Calculated properties

Within r²SCAN, the barium calcium fluoride Ba<sub>2</sub>CaF<sub>8</sub> (C2/m) is found to have a calculated density of 4.29 g cm⁻³.
Within r2SCAN+rVV10, the francium plutonium bromide Fr<sub>2</sub>PuBr<sub>6</sub> (Fm-3m) is found to have a nearest-neighbour bond length d(Pu–Br) of 2.75 Å and a nearest-neighbour bond length d(Fr–Br) of 3.90 Å.
Within r²SCAN, intermetallic Sr<sub>3</sub>Ir<sub>2</sub>Ga<sub>4</sub> (C2/m) is found to have an unscreened Drude ħω_p of 2.71 eV, a minimum principal-axis bare plasma energy ħω_p,min of 1.66 eV, a lowest plasmon energy of 11.90 eV, a plasmonic FOM (−Re ε/Im ε) at 633 nm of 0.00, an absorptance averaged over the solar spectrum in the opaque limit of 47 % and a light transmittance τ<sub>v</sub> of a 10 nm layer of 30 %.
Within r²SCAN, ordered Ba<sub>0.5</sub>Ca<sub>0.5</sub>PtZn (P-3m1) is found to have a volume per atom of 23.1 Å³ per atom.